Computed values

[r²SCAN+rVV10] GaBSb2 (space group R3m), Sn substituting for Ga, 14.3% Sn: DOS within ~0.4 eV of EF = 0.229 states/eV per atom
[DFT-HSE06] Nb13W3 (space group No. 38), neutral Nb vacancy (site 3 of 7), 32-atom supercell: DOS within ~0.4 eV of EF = 0.921 states/eV per atom
[r²SCAN+D3(BJ)-ATM] HfZr3NbN5 (space group R3m): DOS within ~0.4 eV of EF = 0.324 states/eV per atom
[DFT-r2SCAN] Bi3Se3O (space group No. 176), neutral Se vacancy, 28-atom supercell: DOS within ~0.4 eV of EF = 0.264 states/eV per atom
[rev-vdW-DF2] NbWS3Te (space group No. 6), neutral W vacancy, 36-atom supercell: DOS within ~0.4 eV of EF = 0.485 states/eV per atom
[DFT-PBEsol] PdZn3 (space group No. 139): DOS within ~0.4 eV of EF = 0.234 states/eV per atom
[DFT-HSE06] Ti2TaSn (space group No. 131), neutral Ta-on-Sn antisite, 32-atom supercell: DOS within ~0.4 eV of EF = 0.938 states/eV per atom
[DFT-PBEsol] In4Au3SnBi (space group No. 156): DOS within ~0.4 eV of EF = 0.363 states/eV per atom
[DFT-PBEsol] FePdNi6 (space group P-6m2), neutral Ni vacancy (site 2 of 2), 24-atom cell: DOS within ~0.4 eV of EF = 1.213 states/eV per atom, spin polarisation of the electronic states near the Fermi level = -61.22 %, total spin magnetic moment of the cell = 20.53 μB, largest on-site spin moment = 2.949 μB
[HSE12s] MgLa2Pd2 (space group No. 127), neutral O in an interstitial position, 30-atom supercell: DOS within ~0.4 eV of EF = 0.572 states/eV per atom
[DFT-PBEsol] Pd5Ag2 (space group No. 15): DOS within ~0.4 eV of EF = 1.324 states/eV per atom
[mBEEF] Zr3Pt2AuAl3 (space group No. 157), Pd substituting for Pt, substituted fraction x = 1/6: DOS within ~0.4 eV of EF = 0.508 states/eV per atom
[DFT-PBEsol] MnGa4 (space group No. 166), Ru substituting for Ga, substituted fraction x = 1/24: DOS within ~0.4 eV of EF = 0.415 states/eV per atom, spin polarisation of the electronic states near the Fermi level = 9.95 %, total spin magnetic moment of the cell = 1.389 μB, largest on-site spin moment = 1.000 μB
[DFT-r2SCAN] PtCu6Zn (space group No. 187), Cd substituting for Cu (site 1 of 2), substituted fraction x = 1/18: DOS within ~0.4 eV of EF = 0.335 states/eV per atom
[BLYP] Mo6CoRh (space group No. 200): DOS within ~0.4 eV of EF = 1.204 states/eV per atom, spin polarisation of the electronic states near the Fermi level = -8.48 %, largest on-site spin moment = 1.020 μB
[OFR2] V3Ni (space group No. 223), Ti substituting for Ni, substituted fraction x = 1/8: DOS within ~0.4 eV of EF = 1.224 states/eV per atom
[GFN1-xTB (tight binding)] Zr2Se (space group No. 194), S substituting for Se, substituted fraction x = 1/8: DOS within ~0.4 eV of EF = 4.240 states/eV per atom
[HISS] PtNi5Al6 (space group No. 65), neutral C in an interstitial position, 36-atom supercell: DOS within ~0.4 eV of EF = 0.241 states/eV per atom
[DFT-HSE06] TiNi3Zn2 (space group No. 164), Co substituting for Ni (next to 1 Ti and 7 Zn), 16.7% Co substitution: DOS within ~0.4 eV of EF = 0.533 states/eV per atom
[DFT-r2SCAN] Mg2La3Ag (space group No. 12), Hf substituting for La (next to 4 Ag, 6 La and 4 Mg), substituted fraction x = 1/12: DOS within ~0.4 eV of EF = 0.995 states/eV per atom
[DFT-r2SCAN] Ti2TaRuAl4 (space group No. 25), Mo substituting for Ta, substituted fraction x = 1/4: DOS within ~0.4 eV of EF = 0.624 states/eV per atom
[DFT-PBEsol] Ti5MnIr6 (space group No. 71): DOS within ~0.4 eV of EF = 0.602 states/eV per atom, spin polarisation of the electronic states near the Fermi level = -5.66 %, largest on-site spin moment = 2.103 μB
[TM] Pt3S2Se2Te2 (space group No. 12), neutral native Pt interstitial, 27-atom supercell: DOS within ~0.4 eV of EF = 0.297 states/eV per atom
[rev-vdW-DF2] NbWMoSe6 (space group Cm), Bi substituting for Se (site 3 of 6), 1 in 18: DOS within ~0.4 eV of EF = 0.375 states/eV per atom